crystal  symmetry  method  result
rubidium cobalt uranium sulfide (RbCoUS₃)  No. 63  DFT-r2SCAN  normalized first moment of the occupied U 5f projected density of states about E_F -1.01 eV; S 3p orbital occupancy per atom 4.7; normalized first moment of the occupied S 3p projected density of states about E_F -3.84 eV
lithium cerium zirconium sulfide (LiCeZrS₄)  No. 74  DFT-r2SCAN  normalized first moment of the occupied Ce 4f projected density of states about E_F -0.41 eV
cerium protactinium sulfide (Ce₆PaS₁₂)  No. 148  r²SCAN+rVV10  normalized first moment of the occupied Ce 4f projected density of states about E_F -0.48 eV